HSE06 run on an O vacancy with added F near the interface of amorphous HfO2 on amorphous InGaZn4O7, 6.7 Å into the amorphous InGaZn4O7 from interface 1 (remark: one site in one model; a lower structure may be missing; not checked against measurements) finished: E_bind (> 0 if bound) relative to interstitial F 6.1 Å into amorphous InGaZn4O7, EF at VBM (a-InGaZn4O7) = 0.89 eV, EB, positive when bound, relative to interstitial F 6.1 Å deep in amorphous InGaZn4O7, EF at the centre of the amorphous InGaZn4O7 gap = 0.89 eV, binding energy (positive if bound) relative to interstitial F 6.1 Å into the amorphous InGaZn4O7, Fermi level at the CBM of amorphous InGaZn4O7 = 0.89 eV